HSE06 gives bcc molybdenum a density of states N(E) averaged over approximately E_F ± 0.4 eV of 0.460 states/eV per atom, a Voigt–Reuss–Hill shear modulus of 140.2 GPa, a Young's modulus (Voigt–Reuss–Hill average) of 362.2 GPa, an elastic tensor component C11 of 537.6 GPa, an elastic tensor component C12 of 165.3 GPa and an elastic tensor component C44 of 115.8 GPa. As measured, it has a shear modulus of 120 GPa (polycrystal, arc-cast), a Young's modulus of 324 GPa (bcc), a C11 of 460 GPa (bcc), a C12 of 176 GPa (single crystal, 293 K, ultrasonic) and a C44 of 109.2 GPa (bcc, 298 K).
HSE12 gives La2ScPt3Si4 (space group P-4m2) a density of states N(E) averaged over approximately E_F ± 0.4 eV of 0.302 states/eV per atom.
HSE12s predicts that Nb substituting for Hf (site 1 of 3) in ScHf5C6 (space group C2/m) (1 in 20) has a density of states N(E) averaged over approximately E_F ± 0.4 eV of 0.172 states/eV per atom.
r2SCAN gives Ba3Fe2O5Te (space group P4/mmm) (remark: not the ground state) a density of states N(E) averaged over approximately E_F ± 0.4 eV of 0.319 states/eV per atom, a DOS spin polarization near E_F of -55.92 % and a largest atomic spin magnetic moment of 3.854 μB.
PBEsol gives the point defect Zr_{Hf} in HfNiAl5 (space group P4/mmm) (1 out of 4) a density of states N(E) averaged over approximately E_F ± 0.4 eV of 0.384 states/eV per atom.
HSE12 predicts that B8 aluminum arsenide has a density of states N(E) averaged over approximately E_F ± 0.4 eV of 0.136 states/eV per atom.
HSE06 gives the point defect Te_{P} in In4NP2As (space group Pmm2) (1 out of 8) a density of states N(E) averaged over approximately E_F ± 0.4 eV of 0.090 states/eV per atom.
LDA predicts that the neutral point defect V_{Zn} (next to 3 Al and 9 Zn) in Zn4Al3 (space group P6_3/m) (28-atom host supercell) has a density of states N(E) averaged over approximately E_F ± 0.4 eV of 0.347 states/eV per atom.
r2SCAN+SOC predicts that SrAuSbSe3 (space group P2_1/m) has a density of states N(E) averaged over approximately E_F ± 0.4 eV of 0.085 states/eV per atom.
HSE06 gives the neutral point defect Cu_{Al} (next to 8 Al and 4 W) in W2RuCuAl4 (space group Pmm2) (32-atom host supercell) a density of states N(E) averaged over approximately E_F ± 0.4 eV of 0.431 states/eV per atom.
HSE06 gives the neutral point defect Al_{Mo} in MoAl2 (space group Cmcm) (36-atom host supercell) a density of states N(E) averaged over approximately E_F ± 0.4 eV of 0.121 states/eV per atom.
r2SCAN gives the neutral point defect Al_{i} in Y8GaAl2 (space group P-1) (33-atom host supercell) a density of states N(E) averaged over approximately E_F ± 0.4 eV of 0.905 states/eV per atom.